Calculated properties

Task: estimate the LDA result for the (11-20) surface of CaGa<sub>2</sub>Sb<sub>2</sub> (R-3m) (4.4 Å film).
Answer: ionization potential 4.44 eV